Crystal, Case, Method, Remark, Result
the reaction SiH2Cl2* → SiH2Cl* + Cl* on Si-terminated NbSi2(10-12) precovered with 13.7 Si per nm², 1.53 nm² cell, harmonic transition-state theory on RPBE//rev-vdW-DF2, the layer has a lower arrangement that the search missed, reactive sticking coefficient at 300 °C (log10) -13.3
the reaction AlH(CH3)2* → Al(CH3)2* + H* on Al/Ni-terminated NiAl(110) precovered with 2.4 dmap per nm², "1.64 nm² cell, dmap: 1-dimethylamino-2-propoxide", harmonic transition-state theory on rev-vdW-DF2, "this method missed its lab check on clean surfaces' barriers; the layer has a lower arrangement that the search missed; any barrier to entering the layer is left out; only an estimate, as no saddle converged", "log₁₀ of the reaction probability per gas-surface collision at 300 °C, without blocking by the layer 0.0"
reaction Rh(EtCp)(cod)* → Rh(cyclo[C(CHCH3)CHCHCHCH])(cod)* + H* on Rh(111) precovered with 7.6 O per nm², "1.57 nm² cell, cod: 1,5-cyclooctadiene", harmonic transition-state theory on RPBE//rev-vdW-DF2, "the layer has a lower arrangement that the search missed; the layer rearranges into a higher form than its reference, and a lower one may exist; the search may have missed a lower arrangement of the layer; any barrier to entering the layer is left out; may be too fast, as any rise to the separated fragments isn't counted", "log₁₀ of the reaction probability per gas-surface collision at 300 °C, without blocking by the layer -23.0"
the reaction Mo((CH3)3CN)2Cl2* → Mo((CH3)3CN)Cl2* + (CH3)3CN* on Mo(110) precovered with 3.4 C2H5 per nm², 1.75 nm² cell, harmonic transition-state theory on RPBE//rev-vdW-DF2, "may be too fast, as any rise to the separated fragments isn't counted", "log₁₀ of the reaction probability per gas-surface collision at 300 °C, without blocking by the layer -20.1"
the reaction Ti(CH3CH(CH3)O)4* → Ti(CH3CH(CH3)O)3(CH3C(CH3)O)* + H* on Si-terminated C54-TiSi2(111) precovered with 7.7 Cl per nm², 1.82 nm² cell, harmonic transition-state theory on rev-vdW-DF2, "this method missed its lab check on clean surfaces' barriers; the surface itself rearranges; the layer rearranges into a higher form than its reference, and a lower one may exist; may include a further rebuilding of the surface; any barrier to entering the layer is left out; may be too fast, as any rise to the separated fragments isn't counted", "log₁₀ of the reaction probability per gas-surface collision at 300 °C, without blocking by the layer -13.1"
HCOOH* decomposition to COOH* + H* over Ir(111) in the presence of coadsorbed ethylcyclopentadienyl (EtCp) at 1.2 nm⁻², simulation cell of 1.61 nm² in the surface plane, harmonic transition-state theory on RPBE//rev-vdW-DF2, any barrier to entering the layer is left out, "log₁₀ of the reaction probability per gas-surface collision at 300 °C, without blocking by the layer -12.0"
reaction Sc(Me-amd)Cp2* → ScCp2* + Me-amd* on Al/Sc-terminated Al3Sc(111) precovered with 6.9 H per nm², "2.03 nm² cell, Me-amd: N,N'-dimethylacetamidinate", harmonic transition-state theory on rev-vdW-DF2, "this method missed its lab check on clean surfaces' barriers; the search may have missed a lower arrangement of the layer; any barrier to entering the layer is left out; only an estimate, as no saddle converged; may be too fast, as any rise to the separated fragments isn't counted; further bonds break past the saddle", "log₁₀ of the reaction probability per gas-surface collision at 300 °C, without blocking by the layer -9.6"
the reaction Ru(acac)3* → Ru(CH3C(O)CHC(CH2)O)(acac)2* + H* on Ru(0001) precovered with 3.1 C2H5 per nm², "1.59 nm² cell, acac: acetylacetonate", harmonic transition-state theory on optB88-vdW//rev-vdW-DF2, "the same calculation in rev-vdW-DF2 missed its lab check on clean surfaces' barriers; any barrier to entering the layer is left out; may be too fast, as any rise to the separated fragments isn't counted", "log₁₀ of the reaction probability per gas-surface collision at 300 °C, without blocking by the layer 0.0"
SiH3N(CH3)2(ads) → SiH2N(CH3)2(ads) + H(ads) on Me-amd-precovered (3.2 nm⁻²) Co/Si-terminated CoSi(100), "1.56 nm² cell, Me-amd: N,N'-dimethylacetamidinate", harmonic transition-state theory on rev-vdW-DF2, "this method missed its lab check on clean surfaces' barriers; the layer has a lower arrangement that the search missed; any barrier to entering the layer is left out; may be too fast, as any rise to the separated fragments isn't counted", "log₁₀ of the reaction probability per gas-surface collision at 300 °C, without blocking by the layer -2.5"
bond scission in AlI3* forming AlI2* + I* on Al-terminated θ-CuAl2(001) after preadsorption of 8.2 Cl atoms nm⁻², simulation cell of 1.46 nm² in the surface plane, harmonic transition-state theory on rev-vdW-DF2, "this method missed its lab check on clean surfaces' barriers; the surface itself rearranges; the layer rearranges into a higher form than its reference, and a lower one may exist; any barrier to entering the layer is left out; may be too fast, as any rise to the separated fragments isn't counted", "log₁₀ of the reaction probability per gas-surface collision at 300 °C, without blocking by the layer -4.3"
SiH2I2(ads) → SiHI2(ads) + H(ads) on iPr-amd-precovered (1.3 nm⁻²) Ni/Si-terminated NiSi(111), "1.54 nm² cell, iPr-amd: N,N'-diisopropylacetamidinate", harmonic transition-state theory on r2SCAN+rVV10//rev-vdW-DF2, the same calculation in rev-vdW-DF2 missed its lab check on clean surfaces' barriers; any barrier to entering the layer is left out, "log₁₀ of the reaction probability per gas-surface collision at 300 °C, without blocking by the layer 0.0"
"NiSi2(111) surface reaction SiH4* → SiH3* + H* (Si-terminated slab, 15.6 at./nm² of preadsorbed Si)", simulation cell of 1.15 nm² in the surface plane, harmonic transition-state theory on RPBE//rev-vdW-DF2, -, reactive sticking coefficient at 300 °C (log10) -11.4
the reaction RuH2(PF3)4* → RuH2(PF3)3* + PF3* on Al-terminated RuAl(100) precovered with 1.9 CH3CH(CH2)CH3 per nm², 1.61 nm² cell, harmonic transition-state theory on RPBE//rev-vdW-DF2, "any barrier to entering the layer is left out; may be too fast, as any rise to the separated fragments isn't counted; further bonds break past the saddle", "log₁₀ of the reaction probability per gas-surface collision at 300 °C, without blocking by the layer -16.6"
the reaction W(CH3)6* → W(CH2)(CH3)5* + H* on Si-terminated tetragonal WSi2(112) precovered with 7.2 H per nm², 1.24 nm² cell, harmonic transition-state theory on r2SCAN+rVV10//rev-vdW-DF2, "the same calculation in rev-vdW-DF2 missed its lab check on clean surfaces' barriers; any barrier to entering the layer is left out; only an estimate, as no saddle converged; may be too fast, as any rise to the separated fragments isn't counted", "log₁₀ of the reaction probability per gas-surface collision at 300 °C, without blocking by the layer -6.0"
reaction Ti(N(CH3)2)2Cl2* → Ti(CH3NCH2)(N(CH3)2)Cl2* + H* on Al-terminated Al3Ti(110) precovered with 17.1 H per nm², simulation cell of 1.4 nm² in the surface plane, harmonic transition-state theory on rev-vdW-DF2, "this method missed its lab check on clean surfaces' barriers; the barrier may be far too high, as the path may not begin at the reactant's lowest pose; the layer rearranges into a higher form than its reference, and a lower one may exist; the search may have missed a lower arrangement of the layer; the barrier may be too low, as DFT didn't follow the whole path; may be too fast, as any rise to the separated fragments isn't counted", "log₁₀ of the reaction probability per gas-surface collision at 300 °C, without blocking by the layer -6.3"
reaction Si3H8* → SiH3SiHSiH3* + H* on Si-terminated MnP-type RhSi(011) (axes b < a < c) precovered with 4.4 PF3 per nm², simulation cell of 1.58 nm² in the surface plane, harmonic transition-state theory on rev-vdW-DF2, this method missed its lab check on clean surfaces' barriers, "log₁₀ of the reaction probability per gas-surface collision at 300 °C, without blocking by the layer -7.8"
the reaction SiH3CH3* → SiH2CH3* + H* on Si-terminated Mo3Si(110) precovered with 17.0 O per nm², 1.35 nm² cell, harmonic transition-state theory on rev-vdW-DF2, "this method missed its lab check on clean surfaces' barriers; the layer has a lower arrangement that the search missed; the surface itself rearranges; counts from the reactant's rearranged layer; the top may be too high, as its layer is in a higher form than the reactant's; the search may have missed a lower arrangement of the layer; may include a further rebuilding of the surface", "log₁₀ of the reaction probability per gas-surface collision at 300 °C, without blocking by the layer -6.9"